DFT results

compound  functional  remark  computed optical gap E_opt from Tauc extrapolation [eV]
non-crystalline germanium-selenium-sulfur (39 at.% Ge, 33 at.% Se and 28 at.% S)  r2SCAN with HSE06's shift  a learned potential made the glass; this method failed a lab check: Tauc gap, between like materials  1.622